Simulation summary

When interstitial Cu in amorphous W64B20N16 (atom relaxed after insertion at the largest voids, unweighted mean over sites) is calculated with r2SCAN meta-GGA (remark: not checked against measurements; a learned potential made the glass), the heat of solution relative to bulk Cu is 0.89 eV. We ran PBEsol ΔSCF on HSE06 geometries on an O atom (bonded to 3 Zr at 2.04 to 2.15 Å; 1.8 Å into the monoclinic ZrO2 from the interface) in a stack of m-ZrO2(001)/a-SiO2 heterostructure (remark: atoms' shifts narrowly missed their lab check; one small model of the interface) and found that its O 1s binding energy shift with respect to the average peak position within the monoclinic ZrO2 is -0.10 eV, its initial-state part of the O 1s shift (relative to the mean line inside the monoclinic ZrO2) is -0.18 eV and its final-state (screening) part of the O 1s shift (relative to the mean line inside the monoclinic ZrO2) is 0.08 eV. We ran HSE06//r2SCAN+rVV10 on the removal of one surface atom as NH3(g) on initially bare β-Si3N4(10-10), after adsorbing 6.8 HF per nm² (1.32 nm² cell) (remark: not checked against measurements; a rebuilt layer, which a real surface needn't reach; an upper bound) and found that its E_rem, lowest value among the sites found, any ligands sourced from the surface is 0.39 eV. When wurtzite GaN with Y on 8.33% of the cation sites ((0001) film at -1% biaxial strain, one quasi-random Ga44Y4N48 cell) is calculated with r2SCAN+rVV10 (remark: not checked against measurements), the piezoelectric coupling coefficient kt^2 is 2.6 %. We ran r2SCAN+rVV10//rev-vdW-DF2 on adsorbed CH3Cl on Si-terminated CoSi2(111) (remark: the same calculation in rev-vdW-DF2 missed its lab check on binding energies) and found that its harmonic-oscillator adsorption free energy at 10 Pa, 200 °C is 0.70 eV, its harmonic-oscillator adsorption free energy at 10 Pa, 300 °C is 0.90 eV and its harmonic-oscillator adsorption free energy at 10 Pa, 400 °C is 1.09 eV. We ran r2SCAN-D4//ωB97X-D3(BJ) on dissociative electron ionisation of an isolated RuF molecule into Ru⁺, neutral F and 2 outgoing electrons (remark: not checked against measurements; an atom's spin-orbit lowering may be too small) and found that its thermodynamic threshold (T = 0 K) is 11.89 eV. When gaseous In(acac)3 (name: tris(acetylacetonato)indium) is calculated with ωB97X-D3(BJ), the distance from central In to ligand O is 2.135 Å, the narrowest O–In–O angle is 86 deg and the θ_max(O–In–O) is 176 deg. When the gas-phase reaction cyclo[CH(CH2CH3)CH2CH2CH2CH2] → cyclo[CH(CH2)CH2CH2CH2CH2] + CH3 is calculated with a collision-limit estimate on ωB97M-V//PBE0-D3(BJ) with Lindemann falloff (remark: not checked against measurements), the upper bound on the rate constant as log10(k/s⁻¹), 300 °C, 100 Pa N2 is -14.8.